Calculated properties

When TiNbZn2 [P4/mmm] (+2% uniaxial strain along [100]) is calculated with SCAN, the theoretical band gap E_g is 0.00 eV.

We ran TASK on orthorhombic Sn3Si6C [Imm2, No. 44] (ε_biax = +3% in the (001) plane) and found that its theoretical band gap E_g is 0.00 eV.

We ran HSE06 on tetragonal VMnGa [I4mm, No. 107] (lattice fixed to that of VMnAl) and found that its theoretical band gap E_g is 0.00 eV.

When tetragonal Al4SnAs2Se [I-42m, No. 121] is calculated with GW (G0W0@HSE06), the theoretical band gap E_g is 1.65 eV.